reaction Ir(cod)(Cp)* → Ir(cyclo[CCHCHCHCH])(cod)* + H* on Ir(111) precovered with 7.4 O per nm², 1.61 nm² cell, cod: 1,5-cyclooctadiene by r²SCAN+rVV10//rev-vdW-DF2 (remark: the same calculation in rev-vdW-DF2 missed its lab check on clean surfaces' barriers; the barrier may be too high, as the path starts above the reactants' lowest state) -> activation energy from the adsorbed reactant 0.80 eV, TS energy shift, covered minus clean surface, gas-referenced 0.52 eV
*RuCl4 → *RuCl3 + *Cl on C2H5*-precovered Ru(0001), 4.9 C2H5* nm⁻², simulation cell of 1.02 nm² in the surface plane by rev-vdW-DF2 (remark: this method missed its lab check on clean surfaces' barriers; the layer rearranges into a higher form than its reference, and a lower one may exist; the layer has a lower arrangement that the search missed; the barrier may be too high, as the path starts above the reactants' lowest state; the search may have missed a lower arrangement of the layer) -> activation energy from the adsorbed reactant 0.93 eV
the reaction CH3CH(CH3)OH* → CH3CH(CH3)O* + H* on Rh(111) precovered with 2.5 Me-amd per nm², 1.57 nm² cell, Me-amd: N,N'-dimethylacetamidinate by rev-vdW-DF2 (remark: this method missed its lab check on clean surfaces' barriers) -> activation energy from the adsorbed reactant 0.71 eV
reaction AlH(N(CH3)2)* → Al(N(CH3)2)* + H* on Al/Cu-terminated η2-CuAl(001) (axes b < c < a) by r²SCAN+rVV10//rev-vdW-DF2 (remark: the same calculation in rev-vdW-DF2 missed its lab check) -> activation energy from the adsorbed reactant 0.82 eV
decomposition of adsorbed SiH(CH3)3 to adsorbed SiH(CH3)2 and adsorbed CH3 on Mo(110) with 5.3 preadsorbed I atoms per nm², simulation cell of 1.12 nm² in the surface plane by RPBE//rev-vdW-DF2 (remark: the barrier may be too high, as the path starts above the reactants' lowest state; the layer rearranges into a higher form than its reference, and a lower one may exist; only an estimate, as no saddle converged; the reactant is unbound in this method, so this means little) -> activation energy from the adsorbed reactant 2.45 eV
elementary step AlH(CH3)2F* → AlH(CH3)2* + F* at the Al/Ru-terminated (110) surface of RuAl by optB88-vdW//rev-vdW-DF2 (remark: the same calculation in rev-vdW-DF2 missed its lab check; the barrier may be too low, as DFT didn't follow the whole path) -> activation energy from the adsorbed reactant 0.75 eV